[DFT (r2SCAN)] Rb₂Mg₅Pb₃ (#139): Rb 4p orbital occupancy per atom = 6.0, centre of gravity of the occupied Rb 4p states with respect to the Fermi energy = -12.83 eV, Pb 6s orbital occupancy per atom = 1.8, centre of gravity of the occupied Pb 6s states with respect to the Fermi energy = -8.74 eV, Pb 6p orbital occupancy per atom = 4.2, centre of gravity of the occupied Pb 6p states with respect to the Fermi energy = -1.95 eV